DFT results

With DFT (r2SCAN), we obtain for RhCa₄N (No. 15) a mean Bader charge on calcium atoms of 1.23 e, a mean Bader charge on rhodium atoms of -2.81 e and a mean Bader charge on nitrogen atoms of -2.10 e.

Calculations on TiYKO₄ (No. 57) with DFT (r2SCAN) yield a mean Bader charge on potassium atoms of 0.84 e, a mean Bader charge on yttrium atoms of 2.22 e, a mean Bader charge on titanium atoms of 2.28 e and a mean Bader charge on oxygen atoms of -1.33 e.

Calculations on K₆HF₅ (No. 12) with DFT (r2SCAN) yield a mean Bader charge on potassium atoms of 0.85 e, a mean Bader charge on hydrogen atoms of -0.76 e and a mean Bader charge on fluorine atoms of -0.87 e.

Calculations on NbNi6Al (P4/mmm) with DFT (r2SCAN) yield a mean Bader charge on niobium atoms of 1.29 e, a mean Bader charge on nickel atoms of -0.54 e and a mean Bader charge on aluminum atoms of 1.97 e.

Calculations on SbOF₃ (No. 19) with DFT (r2SCAN) yield a mean Bader charge on antimony atoms of 3.29 e, a mean Bader charge on oxygen atoms of -1.21 e and a mean Bader charge on fluorine atoms of -0.70 e.

Calculations on Au₁₄AgMg (No. 123) with DFT (r2SCAN) yield a mean Bader charge on magnesium atoms of 1.65 e, a mean Bader charge on silver atoms of 0.30 e and a mean Bader charge on gold atoms of -0.14 e.

With r²SCAN+U+rVV10, we obtain for Sn₅MnCl₁₂ (No. 12) a mean Bader charge on manganese atoms of 1.46 e, a mean Bader charge on tin atoms of 1.34 e and a mean Bader charge on chlorine atoms of -0.68 e.

Calculations on Ga₂Ca₃Cl₈ (No. 12) with r²SCAN+rVV10 yield a mean Bader charge on calcium atoms of 1.59 e, a mean Bader charge on gallium atoms of 0.78 e and a mean Bader charge on chlorine atoms of -0.79 e.

Calculations on Pd₆Ni₂Fe (No. 147) with DFT (r2SCAN) yield a mean Bader charge on iron atoms of 0.72 e, a mean Bader charge on nickel atoms of 0.33 e and a mean Bader charge on palladium atoms of -0.23 e.

Calculations on LaCa₂Se₃ (No. 71) with r²SCAN+rVV10 yield a mean Bader charge on calcium atoms of 1.45 e, a mean Bader charge on lanthanum atoms of 1.64 e and a mean Bader charge on selenium atoms of -1.52 e.

Calculations on CoYC₂ (No. 38) with DFT (r2SCAN) yield a mean Bader charge on yttrium atoms of 1.88 e, a mean Bader charge on cobalt atoms of 0.10 e and a mean Bader charge on carbon atoms of -0.99 e.

With r²SCAN+rVV10, we obtain for Rb₂SiSeS₂ (No. 12) a mean Bader charge on rubidium atoms of 0.82 e, a mean Bader charge on silicon atoms of 2.56 e, a mean Bader charge on selenium atoms of -1.32 e and a mean Bader charge on sulfur atoms of -1.44 e.

With DFT (r2SCAN), we obtain for LiCsSi₂O₅ (No. 4) a mean Bader charge on cesium atoms of 0.87 e, a mean Bader charge on lithium atoms of 0.90 e, a mean Bader charge on silicon atoms of 3.33 e and a mean Bader charge on oxygen atoms of -1.69 e.

Calculations on Co₂La₂P₂N (No. 12) with DFT (r2SCAN) yield a mean Bader charge on lanthanum atoms of 1.61 e, a mean Bader charge on cobalt atoms of 0.27 e, a mean Bader charge on phosphorus atoms of -1.13 e and a mean Bader charge on nitrogen atoms of -1.52 e.

With DFT (r2SCAN), we obtain for Pd8As2Se (C2/m) a mean Bader charge on palladium atoms of -0.03 e, a mean Bader charge on arsenic atoms of 0.20 e and a mean Bader charge on selenium atoms of -0.19 e.

Calculations on NiSc7I12 (R-3) with r²SCAN+rVV10 yield a mean Bader charge on nickel atoms of -2.76 e, a mean Bader charge on scandium atoms of 1.59 e and a mean Bader charge on iodine atoms of -0.70 e.

Calculations on YMoGe (Pnma) with DFT (r2SCAN) yield a mean Bader charge on yttrium atoms of 1.57 e, a mean Bader charge on molybdenum atoms of -0.14 e and a mean Bader charge on germanium atoms of -1.44 e.

With r²SCAN+rVV10, we obtain for KCsAs₂P (No. 69) a mean Bader charge on cesium atoms of 0.76 e, a mean Bader charge on potassium atoms of 0.78 e, a mean Bader charge on arsenic atoms of -0.44 e and a mean Bader charge on phosphorus atoms of -0.66 e.

With DFT (r2SCAN), we obtain for Zn₉Ir₂Ca₃ (No. 71) a mean Bader charge on calcium atoms of 1.38 e, a mean Bader charge on iridium atoms of -1.25 e and a mean Bader charge on zinc atoms of -0.18 e.

With r²SCAN+U, we obtain for Sr2YCu2CrO8 (P4/mmm) a mean Bader charge on strontium atoms of 1.65 e, a mean Bader charge on yttrium atoms of 2.23 e, a mean Bader charge on copper atoms of 1.12 e, a mean Bader charge on chromium atoms of 2.21 e and a mean Bader charge on oxygen atoms of -1.25 e.

With DFT (r2SCAN), we obtain for ThNiSiH (P3m1) a mean Bader charge on thorium atoms of 1.91 e, a mean Bader charge on nickel atoms of -0.58 e, a mean Bader charge on silicon atoms of -0.85 e and a mean Bader charge on hydrogen atoms of -0.48 e.

With DFT (r2SCAN), we obtain for Ir₂ErSi₂ (No. 139) a mean Bader charge on erbium atoms of 1.73 e, a mean Bader charge on iridium atoms of -1.66 e and a mean Bader charge on silicon atoms of 0.80 e.

Calculations on GaIrBa (No. 129) with r²SCAN+rVV10 yield a mean Bader charge on barium atoms of 1.14 e, a mean Bader charge on iridium atoms of -1.01 e and a mean Bader charge on gallium atoms of -0.13 e.

With DFT (r2SCAN), we obtain for Fe₄NbB₂ (No. 65) a mean Bader charge on niobium atoms of 1.44 e, a mean Bader charge on iron atoms of 0.09 e and a mean Bader charge on boron atoms of -0.90 e.